Relaxed structures from a DFT study of the gas-phase ligand exchange Co(CH2CHCH2)(CO)3 + AlH(CH3)2 → CoH(CO)3 + Al(CH2CHCH2)(CH3)2

They can include metastable forms and fragments. Learned potentials proposed many of the starting structures.

An intermediate (1 Al, 8 C, 1 Co, 12 H and 3 O atoms, singlet), relaxed in ωB97X-D3(BJ):
25
pbc="F F F"
Co 1.199 0.884 0.942
C 0.611 1.888 -0.779
H -0.176 2.606 -0.514
H 1.485 2.405 -1.196
C 0.125 0.834 -1.667
H 0.892 0.25 -2.193
C -1.172 0.425 -1.819
H -1.424 -0.364 -2.533
H -1.994 1.025 -1.415
C 1.523 -0.104 2.403
O 1.694 -0.748 3.326
C 1.343 2.519 1.719
O 1.458 3.571 2.143
C 2.551 0.194 0.006
O 3.425 -0.196 -0.62
Al -0.827 -0.812 0.046
C 0.241 -2.396 -0.377
H 1.126 -2.186 -0.999
H -0.362 -3.158 -0.9
H 0.612 -2.866 0.552
C -2.703 -1.01 0.587
H -3.285 -1.572 -0.164
H -2.763 -1.578 1.532
H -3.209 -0.045 0.755
H -0.372 0.434 1.167

An intermediate (1 Al, 8 C, 1 Co, 12 H and 3 O atoms, singlet), relaxed in ωB97X-V:
25
pbc="F F F"
Co 1.085 0.856 0.94
C 0.571 1.837 -0.791
H -0.211 2.576 -0.561
H 1.459 2.343 -1.195
C 0.086 0.792 -1.705
H 0.859 0.202 -2.221
C -1.208 0.406 -1.891
H -1.457 -0.403 -2.585
H -2.036 0.992 -1.476
C 1.259 -0.202 2.369
O 1.336 -0.884 3.279
C 1.346 2.492 1.728
O 1.489 3.532 2.17
C 2.526 0.225 0.082
O 3.425 -0.16 -0.508
Al -0.662 -0.75 0.049
C 0.29 -2.395 -0.451
H 1.197 -2.229 -1.059
H -0.366 -3.085 -1.012
H 0.615 -2.939 0.456
C -2.513 -0.938 0.693
H -3.118 -1.577 0.024
H -2.508 -1.429 1.685
H -3.043 0.022 0.815
H -0.42 0.714 1.164

The reactants' complex (1 Al, 8 C, 1 Co, 12 H and 3 O atoms, singlet), relaxed in ωB97X-D3(BJ):
25
pbc="F F F"
Co -0.199 0.634 1.189
C -0.216 2.126 -0.244
H -0.693 2.999 0.21
H 0.697 2.335 -0.808
C -0.996 1.008 -0.617
H -0.679 0.355 -1.432
C -2.043 0.622 0.25
H -2.544 -0.333 0.067
H -2.655 1.382 0.742
C -0.518 -0.972 1.918
O -0.802 -1.936 2.451
C -0.728 1.733 2.576
O -1.048 2.402 3.436
C 1.583 0.755 1.347
O 2.695 0.939 1.502
Al 0.976 -1.339 -0.461
C -0.589 -2.362 -1.09
H -0.205 -3.242 -1.638
H -1.244 -1.822 -1.796
H -1.222 -2.759 -0.28
C 1.97 -0.262 -1.78
H 2.56 -0.965 -2.397
H 1.342 0.311 -2.484
H 2.698 0.436 -1.334
H 1.86 -2.044 0.674
